Calculated properties

We ran r²SCAN-D4/SMD//B3LYP-D4 with 12 explicit outer waters on [Zr(C2H5NO2)(OH)2(H2O)4]²⁺ = [Zr(C2H4NO2)(OH)2(H2O)3]⁺ + H2O + H⁺ (aqueous) (ligand, in any protonation state: glycinate) (remark: the same calculation in ωB97M-V/SMD missed its lab check; the method's mean absolute error on like measurements is 2.6 log units) and found that its acid ionization constant (pK_a) at 25 °C is -2.0.
When the aqueous equilibrium [Mn(CH2N5)(H2O)5]⁺ ⇌ [Mn(CH2N5)(OH)(H2O)4] + H⁺ (ligand, in any protonation state: 5-aminotetrazolate) is calculated with ωB97M-V/SMD//B3LYP-D4 with 12 explicit outer waters (remark: this method missed its lab check; the method's mean absolute error on like measurements is 1.6 log units), the acid ionization constant (pK_a) at 25 °C is 9.5 and the standard free energy of reaction (ΔG°_r, 25 °C) is 54.3 kJ/mol.
We ran PBE0-D3(BJ)/SMD//B3LYP-D4 with no outer waters and a literature proton hydration energy on the dissociation of [Mg(NO3)(H2O)5]⁺ into [Mg(NO3)(OH)(H2O)4] and H⁺ in aqueous solution (ligand, in any protonation state: nitrate) (remark: the same calculation in ωB97M-V/SMD missed its lab check; the method's mean absolute error on like measurements is 4.1 log units) and found that its acid ionization constant (pK_a) at 25 °C is 14.2.
When the dissociation of [Co(C2O4)(H2O)4]⁺ into [Co(C2O4)(OH)(H2O)3] and H⁺ in aqueous solution (ligand, in any protonation state: oxalate) is calculated with r²SCAN-D4/SMD//B3LYP-D4 with 12 explicit outer waters (remark: the same calculation in ωB97M-V/SMD missed its lab check; the method's mean absolute error on like measurements is 2.6 log units), the acid ionization constant (pK_a) at 25 °C is 4.1.
When [Cu(C3H4N2)2(H2O)4]²⁺ = [Cu(C3H4N2)2(OH)(H2O)2]⁺ + H2O + H⁺ (aqueous) (ligand, in any protonation state: pyrazole) is calculated with LC-ωPBE-D3(BJ)/SMD//B3LYP-D4 with no outer waters and a literature proton hydration energy (remark: the same calculation in ωB97M-V/SMD missed its lab check; the method's mean absolute error on like measurements is 4.1 log units), the acid ionization constant (pK_a) at 25 °C is 5.9.
We ran DLPNO-CCSD(T)/CBS//B3LYP-D4 plus ωB97M-V/SMD solvation with no outer waters and a literature proton hydration energy on the loss of H⁺ from the neutral complex [Au(C3H3O4)(H2O)] to give [Au(C3H3O4)(OH)]⁻ in water (ligand, in any protonation state: malonate) (remark: the same calculation in ωB97M-V/SMD missed its lab check; the method's mean absolute error on like measurements is 4.4 log units) and found that its acid ionization constant (pK_a) at 25 °C is 5.0.
When the dissociation of aqueous [Bi(C2HO4)(H2O)6]²⁺ into [Bi(C2O4)(H2O)6]⁺ and H⁺ (ligand, in any protonation state: oxalate) is calculated with DLPNO-CCSD(T)/CBS//B3LYP-D4 plus ωB97M-V/SMD solvation with no outer waters and a literature proton hydration energy (remark: the same calculation in ωB97M-V/SMD missed its lab check; the method's mean absolute error on like measurements is 4.4 log units), the acid ionization constant (pK_a) at 25 °C is -5.8.
We ran ωB97M-V/C-PCM//B3LYP-D4 with no outer waters and a literature proton hydration energy on the aqueous equilibrium [Sc(C6H6O7)(H2O)4]⁺ ⇌ [Sc(C6H5O7)(H2O)4] + H⁺ (ligand, in any protonation state: citrate) (remark: the same calculation in ωB97M-V/SMD missed its lab check) and found that its acid ionization constant (pK_a) at 25 °C is -1.8.
When the aqueous-phase reaction Ba(C6H4O2)(H2O)6 + H2O → Ba(C6H4O2)(OH)(H2O)6⁻ + H⁺ (ligand, in any protonation state: catecholate) is calculated with PBE0-D3(BJ)/SMD//B3LYP-D4 with 12 explicit outer waters (remark: the same calculation in ωB97M-V/SMD missed its lab check; the method's mean absolute error on like measurements is 2.2 log units), the acid ionization constant (pK_a) at 25 °C is 12.4.
When the dissociation of [Au(C2H7NO)(H2O)]⁺ into [Au(C2H7NO)(OH)] and H⁺ in aqueous solution (ligand, in any protonation state: ethanolamine) is calculated with ωB97M-V/SMD//B3LYP-D4 with 12 explicit outer waters (remark: this method missed its lab check; the method's mean absolute error on like measurements is 1.6 log units), the acid ionization constant (pK_a) at 25 °C is 5.0 and the standard free energy of reaction (ΔG°_r, 25 °C) is 28.4 kJ/mol.
When the reaction [Hg(C2H3N3)(H2O)5]²⁺ ⇌ [Hg(C2H3N3)(OH)(H2O)2]⁺ + 2 H2O + H⁺ in aqueous solution (ligand, in any protonation state: 1,2,4-triazole) is calculated with r²SCAN-D4/SMD//B3LYP-D4 with 12 explicit outer waters (remark: the same calculation in ωB97M-V/SMD missed its lab check; the method's mean absolute error on like measurements is 2.6 log units), the acid ionization constant (pK_a) at 25 °C is 0.5.
When the loss of H⁺ and H2O from the neutral complex [FeCl2(H2O)4] to form [FeCl2(OH)(H2O)2]⁻ in water is calculated with LC-ωPBE-D3(BJ)/SMD//B3LYP-D4 with no outer waters and a literature proton hydration energy (remark: the same calculation in ωB97M-V/SMD missed its lab check; the method's mean absolute error on like measurements is 4.1 log units), the acid ionization constant (pK_a) at 25 °C is 8.1.
When the dissociation of aqueous [Sc(H3SiO4)(H2O)5]²⁺ into [Sc(H3SiO4)(OH)(H2O)4]⁺ and H⁺ (ligand, in any protonation state: silicate) is calculated with LC-ωPBE-D3(BJ)/SMD//B3LYP-D4 with no outer waters and a literature proton hydration energy (remark: the same calculation in ωB97M-V/SMD missed its lab check; the method's mean absolute error on like measurements is 4.1 log units; a structure keeps a stray imaginary mode), the acid ionization constant (pK_a) at 25 °C is 4.9.
We ran ωB97M-V/SMD//B3LYP-D4 with 12 explicit outer waters on the loss of H⁺ from the neutral complex [Ca(C2O4)(H2O)6] to give [Ca(C2O4)(OH)(H2O)5]⁻ in water (ligand, in any protonation state: oxalate) (remark: this method missed its lab check; the method's mean absolute error on like measurements is 1.6 log units) and found that its acid ionization constant (pK_a) at 25 °C is 15.2 and its standard free energy of reaction (ΔG°_r, 25 °C) is 86.6 kJ/mol.
When the reaction [Ce(C3H3O4)(OH)(H2O)6]²⁺ ⇌ [Ce(C3H2O4)(OH)(H2O)4]⁺ + 2 H2O + H⁺ in aqueous solution (ligand, in any protonation state: malonate) is calculated with ωB97M-V/SMD//B3LYP-D4 with no outer waters and a literature proton hydration energy (remark: this method missed its lab check; the method's mean absolute error on like measurements is 4.1 log units), the acid ionization constant (pK_a) at 25 °C is -3.4 and the standard free energy of reaction (ΔG°_r, 25 °C) is -19.5 kJ/mol.